Crystal	Symmetry	Case	Method	Remark	Result
ZrCuGaSe₃	Cmcm, No. 63	-	r2SCAN meta-GGA	-	lattice constant a 3.831 Å; lattice constant b 13.72 Å; unit-cell edge length c 10.09 Å; crystallographic density Dx 5.778 g/cm3; mean nearest-neighbour distance 2.574 Å; smallest interatomic separation 2.398 Å
C11b Cr2Al	I4/mmm	Ni substituting for Al, 20% Ni	DFT (PBEsol)	-	N(E) within ~0.4 eV of EF 0.884 states/eV per atom
Ti3Zn2O	P4132	Ga substituting for Zn, 1 in 8	r2SCAN meta-GGA	-	substitution energy E_sub -0.73 eV
strontium tellurate	P2/c, No. 13	-	DFT-LDA	-	calculated Eg (direct) 2.010 eV
copper	-	Ge_Cu, 1 in 27	DFT (PBEsol)	doubtful	substitution energy E_sub -0.10 eV
In3PAs2	Pm	-	r2SCAN-L	-	E_f -0.34 eV atom⁻¹
Rb2CaSn2Se4	C2/m	(010) surface, 4.2 Å film	BLYP	doubtful: it includes the strain energy of another functional's geometry	surface energy γ 0.13 J/m2
Y₃CuO₆ (1 1 0)	P1̄, No. 2	5.8 Å film	DFT (PBEsol)	-	IP 5.69 eV
LiFeO₃	R3̄, No. 148	Co_Fe, 1 in 8	mBEEF	doubtful: it includes the strain energy of another functional's geometry	substitution energy E_sub 1.67 eV
Pd₅Ni (101̄0)	R32, No. 155	6.7 Å film	r2SCAN meta-GGA	-	N(E) within ~0.2 eV of EF 0.860 states/eV per atom; largest local spin magnetic moment μ_spin 1.295 μB
Ag₃CuAl₂ (1 1 0)	P4mm, No. 99	6.4 Å film	HSE06 hybrid DFT	doubtful: it includes the strain energy of another functional's geometry	surface energy γ 0.99 J/m2
Pd₅SnSe₂	-	Ni_Pd (10-fold site) in a sheet, 1 in 20	r2SCAN meta-GGA	-	lattice constant a 4.012 Å; thickness between the outermost atoms 6.911 Å; ⟨d⟩ from the doped site to its 2 NNs 2.311 Å; relative change in area per atom -0.916 %
Ni₅Cu₃In₄	P3m1, No. 156	-	r2SCAN+rVV10	-	N(E) within ~0.4 eV of EF 0.525 states/eV per atom
In₃GaSb₄	Pmm2, No. 25	neutral V_Sb (next to 1 Ga and 3 In), 32-atom cell, from the pure elements	r2SCAN meta-GGA	doubtful	defect formation energy 2.60 eV
SrCa₃Sn₂O₈	Amm2, No. 38	-	DFT (PBEsol)	doubtful: the cell and its end members may not have kept one structure	formation energy referenced to the I4/mmm phases of Sr₂SnO₄ and Ca₂SnO₄ 6.669 meV atom⁻¹
In₂Al₆As₃Sb₅	R3m, No. 160	Ge_Sb (site 5 of 5), 1 in 15	r2SCAN meta-GGA	-	substitution energy E_sub 0.95 eV